Computed values

- alpha-tin monoxide (space group P4/nmm, no. 129), substitutional titanium on the tin site (Ti_Sn), atoms exchanged with reservoirs of the pure elements: r2SCAN+rVV10 with HSE06 band edges (remark: an unsure finite-size correction; not checked against measurements) formation energy ΔEf with the Fermi level at the center of the bandgap -2.11 eV, most stable charge state with the Fermi level at midgap 1 e
- elementary step Mo(HI)N* → MoN* + HI* on the Mo/N termination of β-Mo2N(001): harmonic transition-state theory on RPBE//rev-vdW-DF2 log10 of the forward rate coefficient in s⁻¹ at 200 °C 8.1, log10 of the forward rate coefficient in s⁻¹ at 300 °C 8.9, log10 of the forward rate coefficient in s⁻¹ at 400 °C 9.5, log10 of the backward rate constant in site⁻¹ s⁻¹ at 300 °C and unit coverages 12.1
- decomposition of adsorbed CC(C)CHCHCC to adsorbed CCHCHC(C)C and adsorbed atomic carbon on the Ru(10-15) surface: harmonic transition-state theory on r2SCAN+rVV10//rev-vdW-DF2 (remark: the same calculation in rev-vdW-DF2 missed its lab check on barriers) log10 of the forward rate coefficient in s⁻¹ at 200 °C -6.4, log10 of the forward rate coefficient in s⁻¹ at 300 °C -3.0, log10 of the forward rate coefficient in s⁻¹ at 400 °C -0.5, log10 of the backward rate constant in site⁻¹ s⁻¹ at 300 °C and unit coverages -0.9
- amorphous Ta3N5, reaction Ta-N + HF → Ta-F + H-N of one molecule with one Ta-N bond, at one 2.16 Å bond picked as typical, with the attacked Ta bonded to 7 N, and the leaving N to 4 Ta at angles of 101°, 102° and 138° to the bond: r2SCAN+rVV10 (remark: this method missed its lab check on reaction energies; a learned potential made the glass; other bonds change too; the search is unsure in glasses with a metal; the molecule falls apart with no barrier; the search may have missed a lower form) energy of reaction from the separated gas molecule and glass, negative when energetically favored 0.45 eV
- gaseous TaCl2(NMe2), name: dichloro(dimethylamido)tantalum: ωB97M-V//ωB97X-D3(BJ) (remark: not checked against measurements; a ground state's spin is unsure) anion vertical detachment energy 1.09 eV
- a-InGaZnO4, O atom (of a hydroxyl; neighbours Zn at 2.08 Å (which has 4 O), In at 2.22 Å (6 O), Zn at 2.26 Å (5 O); H at 0.969 Å; 0.97 Å from the defect) at interstitial H (charge -1; as a hydroxyl; nearest metals Zn at 2.4 Å, Zn at 2.5 Å, In at 2.6 Å, Zn at 3.0 Å and Ga at 3.4 Å): HSE06 on r2SCAN geometries (remark: such values missed their lab check; a learned potential made the glass; metals trap two of the electrons, and in HSE06 such forms are almost never as stable as charge +1) ¹⁷O QCC (C_Q) -6.60 MHz, electric field gradient asymmetry parameter 0.57
- aqueous-phase silicon–carbon bond oxidation of SiF3-CH3 (a model cluster for a low-dielectric-constant organosilicate) with H2SO5 as the oxidant, 3 more explicit waters, c(etchant) = 1 mol/L, etchant preassembled, oxidation in multiple steps: PBE0-D3(BJ)/SMD//B3LYP-D4 (remark: this method missed its lab check; the change with temperature is unreliable; B3LYP-D4 and ωB97M-V disagree, so the saddle may be misplaced) base-10 logarithm of the per-bond Eyring rate in s⁻¹ at 80 °C and a pre-associated etchant concentration of 1 mol L⁻¹ -8.7, base-10 logarithm of the per-bond Eyring rate in s⁻¹ at 130 °C and a pre-associated etchant concentration of 1 mol L⁻¹ -7.3
- cubic gallium arsenide, substitutional phosphorus on the gallium site (P_Ga), charge +1, spin 1/2, about C3v symmetry, nucleus: P with 4 As at 2.42 to 2.46 Å, part of the defect, 2.46 Å from the atom with the most spin: HSE06 hybrid DFT integrated spin magnetization in the atom's Voronoi volume 0.084 electrons, l = 0 projected spin population in the atom's PAW sphere 0.128 electrons, local p-channel spin population (PAW-sphere projection) -0.024 electrons, atomic d spin population ρd (PAW sphere) 0.001 electrons